formula; case; theory; remark; binding energy of the reactant on the surface before reaction (negative if bound) [eV]; reaction energy from the separated reactants to the product, at the best site found [eV]
NiO (100) surface, no adsorbates; ligand transfer O* + CCl4 → O-CCl3* + Cl*, which hands Cl to a top Ni atom (originally bonded to 5 O), 1.38 nm² slab cell; r2SCAN+rVV10; not checked against measurements; -0.86; -1.78